* monoclinic C4SeS5 (Pc), at 2 GPa: SOGGA11-X calculated smallest direct gap 3.175 eV
* tetragonal Ti2YS4I (P4/mmm): LAK density of states within about 0.2 eV of the Fermi level 0.546 states/eV per atom
* orthorhombic Fe4Sr2GeP3 (Amm2): DFT-r2SCAN lattice constant a 5.478 Å, lattice constant b 5.479 Å, lattice constant c 11.07 Å, density 5.639 g/cm³, mean distance to the nearest neighbour 2.388 Å, shortest distance from Ge to its first shell of neighbours 2.311 Å
* cubic CuPt6Cr (Fm-3m), at 6 GPa: DFT-r2SCAN density of states within about 0.2 eV of the Fermi level 1.116 states/eV per atom, spin polarisation near the Fermi level 10.73 %, largest spin moment on one atom 2.854 μB
* r-boron nitride, +3% [1-100]/[11-20] shear strain: SCAN electron effective mass 0.49 m_e
* cubic calcium metasilicate perovskite: GAM calculated smallest direct gap 4.515 eV
* rhombohedral CdMgSSe (R3m): vdW-DF-cx (remark: doubtful: it includes the strain energy of another functional's geometry) formation energy -1.0 eV/atom
* orthorhombic GaAu2Mg2 (Immm): DFT-PBEsol volume 19 Å³/atom
* CsBr (Pm-3m), on the lattice of TlBr: DFT-HSE06 calculated smallest direct gap 5.735 eV, hole mass (harmonic mean over directions) 0.828 m_e [experiment: unstrained CsBr (CsCl type, Pm-3m): band gap = 7.3 eV (mostly low-temperature values)]
* tetragonal Rh2CrAg (P4/mmm): DFT-r2SCAN mean distance to the nearest neighbour 2.579 Å, mean distance from the Ag site to its 14 nearest neighbours 2.973 Å
* TiPdNi4 (F-43m), -1.2% uniaxial strain along [001]: DFT-PBEsol density of states within about 0.2 eV of the Fermi level 1.057 states/eV per atom, energy relative to the unstrained cell 1.380 meV/atom, uniaxial stress, positive in tension -3.040 GPa
* trigonal Bi2S2ICl (P3m1): PET-MAD-S 1.6+D3(BJ) (machine-learned potential) volume 30 Å³/atom
* Y2O2Te (I4/mmm), +1% biaxial strain in the (110) plane: DFT-PBEsol lowest optical phonon at the zone centre (negative if imaginary) 62.29 cm⁻¹, mean electronic relative permittivity 7.193, long-wavelength refractive index (mean over directions) 2.682
* RuCo6 (C2/m): MACE-MPA-0 (machine-learned potential) bulk modulus 199 GPa
* rhombohedral Mg3CuO4 (R-3m): DFT-HSE06 calculated band gap 0.0 eV
* cubic RuBe4Ge (F-43m): optPBE-vdW volume 10 Å³/atom
* monoclinic Ni2Pd2Hf3P4 (Pm): DFT-r2SCAN density 9.669 g/cm³, mean distance to the nearest neighbour 2.393 Å, lattice constant a 6.391 Å, lattice constant b 3.726 Å, lattice constant c 7.138 Å, β of the conventional cell 91.21 °
* hexagonal MgBaNH (P6_3mc): PET-MAD-S 1.6 (machine-learned potential) formation energy -0.6 eV/atom
* monoclinic CdN3 (P2_1/c), at 8 GPa: HSE06+D3 longest distance from Cd to its first shell of neighbours 2.952 Å, change in volume -16.05 %
* RaSb2O6 (P-31m): LAK electron effective mass 0.37 m_e
* tetragonal AlCuY2 (P4/mmm): PET-OMat-S (machine-learned potential) shear modulus (Hill average) 32.52 GPa, Young's modulus (Hill average) 83.35 GPa, elastic constant C11 87.96 GPa, elastic constant C12 46.50 GPa, elastic constant C13 53.35 GPa, elastic constant C33 91.36 GPa
* orthorhombic GaCdPd10As2 (Pmmm), under biaxial strain of +0.5% in the (100) plane: DFT-r2SCAN volume 16 Å³/atom
* monoclinic Cu2Ni7 (C2/m): EAM (force field) shear modulus (Hill average) 82.32 GPa, Young's modulus (Hill average) 212.5 GPa, Poisson's ratio (Hill average) 0.291, longitudinal speed of sound in a polycrystal 5.585 km/s, transverse speed of sound in a polycrystal 3.034 km/s, elastic Debye temperature 451.8 K
* triclinic sodium manganese dioxide (P-1): DFT-PBEsol elastic Debye temperature 566.5 K